compound, case, method, transition-state Bader charge of the reacting W atom [e], transition-state Bader charge of the reacting C atom [e], transition-state Bader charge of the reacting H atom [e]
bare W(110), "reaction SiMe2(NMe2)2 → C6H17N2Si* + H* (by C-H scission; SiMe2(NMe2)2 = bis(dimethylamino)dimethylsilane), 1.13 nm² cell", r2SCAN+rVV10, 0.18, -1.03, -0.14